{"compound": "schafarzikite-type CoAs2O4", "method": "r2SCAN+U, at 300 K with vibrations", "mean atomic volume at T = 300 K including lattice vibrations from r2SCAN with a Hubbard U correction [Å³/atom]": 14.37}
{"compound": "ZnSb2F8", "space_group": "C2/m", "method": "rev-vdW-DF2", "ρ [g/cm3]": 4.73, "energy relative to the most stable decomposition products [meV per atom]": 19}